DFT results

Task: estimate the harmonic transition-state theory on r2SCAN+rVV10//rev-vdW-DF2 result for the reaction cyclo[C(CHCH)CHCHCHCH]* → cyclo[C(CHC)CHCHCHCH]* + H* on Al-terminated Ni2Al3(10-11) (remark: the same calculation in rev-vdW-DF2 missed its lab check on barriers).
Answer: log10(k_f/s⁻¹) at 200 °C 4.5, log10(k_f/s⁻¹) at 300 °C 6.1, log10(k_f/s⁻¹) at 400 °C 7.2 and log10 of the reverse reaction rate per site in s⁻¹ at unit coverages and 300 °C 2.7

Q: What does PBEsol at r2SCAN's lattice give for Si on As's site next to a vacancy of Ga in zinc-blende GaAs (space group F-43m) (charge -2, C3v symmetry)?
A: The average distance between the defect Si and its 3 neighbouring Ga atoms in a supercell of 64 lattice sites sampled at a single k-point is 2.408 Å.

Task: estimate the DD-PBE0 + transition-state theory with r2SCAN prefactors result for O vacancy in amorphous In–Zn–O with a cation ratio In:Zn of 2:1 (simulation cell of 168 atoms, sample ID 3) (remark: a learned potential made the glass; not checked against measurements; corrected for the glass's own relaxation; a lower path may be missing).
Answer: log10 of the defect diffusion coefficient in cm²/s for charge state +2 at 100 °C -17.2, log10 of the defect diffusion coefficient in cm²/s for charge state +2 at 200 °C -13.7, log10 of the defect diffusion coefficient in cm²/s for charge state +2 at 300 °C -11.4 and log10 of the defect diffusion coefficient in cm²/s for charge state +2 at 400 °C -9.9

Q: What does DFT-HSE06 give for a pair made of Y incorporated on the Al sublattice and the O self-interstitial in sapphire (aluminium oxide) (charge +2, spin 1, about C1 symmetry, nucleus: O with 3 Al at 1.88 to 2.00 Å and 1 O at 2.16 Å, with the most spin)?
A: The p contribution to the site's PAW-sphere spin magnetisation is 0.572 electrons.

Task: estimate the DFT-PBEsol result for Pca2₁ HfO2 with Sc on 3.12% and V on 3.12% of the cation sites (cell and ions relaxed to zero stress, single Hf30ScVO64 SQS cell) (remark: not checked against measurements).
Answer: Hill average of the bulk modulus, K_H 197 GPa and shear modulus G (VRH) 104 GPa

Task: estimate the r2SCAN+rVV10 result for a free-standing (001) film of 6 cation layers cut from polar orthorhombic (Pca21) ZrO2 (polar axis c, 1×2 cell, with 2 × (OH⁻ added on the positive face and H⁺ added on the negative face), doped with 1 Mg for Zr and 1 O vacancy per 53 Å² cell, dopants in the outermost cation layer at the polarization's positive face) (remark: this method missed its lab check; the doped film is only metastable; includes a lasting rearrangement of the host; the doped film is only metastable with the dopants in the middle; includes a rearrangement of a face with the dopants in the middle).
Answer: segregation energy relative to the film centre, negative if favourable -0.320 eV per Mg

Task: estimate the RPBE on r2SCAN geometries result for ruthenium in place of an tungsten atom in amorphous WN (mean across local environments, one per site) (remark: not checked against measurements; a learned potential made the glass; sites were chosen for an easy hop of the host's atom).
Answer: binding energy with an adjacent tungsten vacancy, positive when binding is favorable -0.26 eV and vacancy-assisted diffusion activation energy measured from the W self-diffusion value (difference of migration barriers, less the binding to the vacancy) -0.13 eV

Q: What does DFT-r2SCAN give for a Ga atom (bonded to 4 O; 3.59 Å from the defect) at an O vacancy (charge 0; the missing O was bonded to 2 Ga and 1 Zn; nearest metals Ga at 1.6 Å, Zn at 1.7 Å, Ga at 2.8 Å, Zn at 3.0 Å and Ga at 3.2 Å) in a-Ga-Zn-O (cation ratio Ga:Zn = 1:1) (remark: such values missed their lab check; a learned potential made the glass)?
A: The ⁷¹Ga quadrupolar coupling constant C_Q is -14.6 MHz and the η (EFG) is 0.73.

Task: estimate the ωB97M-V//r2SCAN+rVV10 result for the reaction Hf* + 4 F* + 3 Si(CH3)3(OCH3)(g) → HfF(OCH3)3(g) + 3 SiF(CH3)3(g) at the added Hf atom (originally bonded to 6 F) on HfF4(100) with one added HfF4 unit (1.52 nm² cell) (remark: r2SCAN+rVV10 missed its lab check on which materials etch).
Answer: total reaction energy per atom removed 1.85 eV

Q: What does HISS give for interstitial H in cubic BAs (space group F-43m) (net spin 0 μB at charge +1 and 1 μB at charge 0) (remark: such values missed their lab check)?
A: The emission bandwidth at 0 K for electron capture by a center of charge +1 is 0.25 eV and the FWHM at 0 K of the luminescence from hole capture by a centre of charge 0 is 0.18 eV.

Task: estimate the DFT-r2SCAN result for an I interstitial in rhodium monosilicide (RhSi) (space group Pnma, #62) (most stable configuration, I on the site of a displaced Si atom, 6 Rh and 4 Si neighboring I, host Si left off lattice positions) (remark: rough, from a coarse k-mesh).
Answer: relaxation volume 28.6 Å³

Task: estimate the r2SCAN molecular dynamics result for the recoil ejection of Cl from the surface of (100) surface of molybdenum, initially bare, with 5.1 chlorine atoms added per square nanometer (outermost surface Cl, 2-fold coordinated to Mo, one run after a 4.962 eV kick straight out along the normal, lateral cell area 0.79 nm², 0 K).
Answer: maximum force opposing ejection of the Cl atom 2.37 eV/Å, upward shift of the chlorine atom where the force is largest 0.69 Å, emission angle with respect to the normal at the moment the chlorine escapes the surface 0 deg, in-plane kinetic energy of Cl on leaving the surface 0.00 eV, total kinetic energy of the slab atoms at the moment the Cl comes clear 0.07 eV and maximum substrate atom displacement at the moment of Cl escape 0.07 Å

Task: estimate the PBEsol on HSE06 geometries result for a pair made of Ca incorporated on the Al sublattice and Mg incorporated on the Al sublattice in w-aluminium nitride (charge +1, spin 3/2, about Cs symmetry, nucleus: Al with 4 N at 1.86 to 1.89 Å, 1.86 Å from the atom with the most spin, mean of 2 alike) (remark: a state with opposed spins is lower; the ground state is unsure).
Answer: ²⁷Al nuclear quadrupole coupling constant (NQCC) -3.13 MHz and net unpaired spin inside the atomic Voronoi polyhedron 0.001 electrons

Q: What does BEEF-vdW on rescaled rev-vdW-DF2 geometries give for interstitial N in the subsurface of Sc-terminated ScSi(010) (axes c < a < b, the most weakly bound atom of an adsorbed layer of 5.2 N atoms/nm² (3 per cell), with the others left on the surface, most stable site up to 2.15 Å deep) (remark: the same calculation in rev-vdW-DF2 missed its lab check on pure metals)?
A: The ΔE relative to on-surface N is 0.60 eV.

Task: estimate the DD-RSH-CAM result for Ta incorporated on the Al sublattice in ordered AlSb0.125As0.875 (space group F-43m, #216) (ordered alloy, 16e site, CN = 4 (As), mean bond 2.48 Å).
Answer: shortest Ta–As bond length, q = +2 2.49 Å, displacement of Ta from the lattice site in charge state +2 0.06 Å, shortest Ta–As bond length, q = +1 2.53 Å, displacement of Ta from the lattice site in charge state +1 0.03 Å, shortest Ta–As bond length, q = 0 2.56 Å and displacement of Ta from the lattice site in charge state 0 0.01 Å

Task: estimate the HSE06 on r2SCAN geometries result for an O atom (bonded to 3 In and 1 Ga; to 2 In and 1 Ga without the defect; 3.06 Å from the defect) at an O vacancy (charge 0; the missing O was bonded to 2 In, 1 Ga and 1 Zn; nearest metals Ga at 1.4 Å, In at 2.0 Å, In at 2.2 Å, Zn at 2.6 Å and Ga at 3.2 Å) in amorphous mixed oxide of indium, gallium and zinc in the atomic proportions 3:1:1 (remark: such values missed their lab check; a learned potential made the glass; it may ionize in a larger cell).
Answer: oxygen-17 quadrupolar coupling C_Q 3.43 MHz